Computed values

DFT (LDA) gives orthorhombic Pd2Ni3PtSi4 (#38) a density of states within about 0.4 eV of the Fermi level of 0.196 states/eV per atom.
HISS gives a (110)-oriented tetragonal Mg3RhCu2 surface (#123) (4.4 Å film) a calculated band gap of 0.00 eV.